| compound | space group | case | functional | avg. transverse strain ε<sub>T</sub> [%] |
|---|---|---|---|---|
| Ge<sub>2</sub>Sb<sub>2</sub>Se<sub>5</sub> | No. 164 | under uniaxial strain of +0.5% in the [1-100] direction | rev-vdW-DF2 | -0.147 |
| HfPdAg | I4mm | -0.5% uniaxial strain along [110] | r2SCAN | 0.128 |
| hexagonal WSi2 | P6222 | -1% uniaxial strain along [0001] | r2SCAN | 0.284 |
| Zr<sub>3</sub>ReAl<sub>3</sub>Si<sub>2</sub> | No. 189 | under uniaxial strain of +1% in the [0001] direction | r2SCAN | -0.313 |